With PBEsol on HSE06 geometries, we obtain for Mg on Zr's site next to Ta on Zr's site in monoclinic ZrO2 (P21/c) (charge -2, spin 1/2, about C1 symmetry, nucleus: Ta with 7 O at 2.00 to 2.25 Å, part of the defect and with the most spin) (remark: transition-metal guests' couplings missed their lab check; much of the isotropic part may be the PAW potential's error; the PAW potential made test molecules' isotropic parts too large; the orbital term is left out, and may be large; the isotropic part lacks core polarization) an isotropic ¹⁸¹Ta hyperfine coupling a of -209 MHz.
Calculations on Ca on Hf's site next to Ta on Hf's site in monoclinic HfO2 (P21/c) (charge 0, spin 1/2, about C1 symmetry, nucleus: Ta with 7 O at 1.87 to 2.24 Å, part of the defect, 3.85 Å from the atom with the most spin) with PBEsol on HSE06 geometries (remark: transition-metal guests' couplings missed their lab check; this charge is never the stable one; the PAW potential made test molecules' isotropic parts too large; the isotropic part lacks core polarization) yield an isotropic ¹⁸¹Ta hyperfine coupling a of -1.08 MHz.